Simulation summary

## an O vacancy with added NH near the interface of amorphous Al2O3 on amorphous InGaZnO4, 6.4 Å into the amorphous InGaZnO4 from interface 1
HISS results
remark: one site in one model; a metastable level in HSE06; the passivant doesn't stay bonded at the defect; the defect moves or rebonds away from this site; includes a wider rearrangement of the stack; an unsure charge correction; its depth differs with its charge; the same calculation in HSE06 missed its lab check
E(+6/+5) − E_V, with E_V of amorphous InGaZnO4: 1.57 eV

## an O vacancy with 2 N in place of 2 O beside it near the interface of amorphous SiO2 on amorphous InGaZnO4, 0.7 Å into the amorphous InGaZnO4 from interface 2
r²SCAN results
remark: one site in one model; its depth differs with its charge; the same calculation in HSE06 missed its lab check
E(+2/+1) − E_V, with E_V of amorphous InGaZnO4: 0.18 eV

## interstitial O near the a-HfO2/a-InGaZnO4 interface, 0.7 Å into the amorphous InGaZnO4 layer from interface #2, charge-+1 geometry bonded to 1 Hf + 1 In + 1 O, charge--2 geometry bonded to 2 Hf + 1 In
TASK results
remark: one site in one model; a metastable level in HSE06; the glass itself may hold the carrier; the same calculation in HSE06 missed its lab check
E(0/-1) − E_V, with E_V of amorphous InGaZnO4: 1.88 eV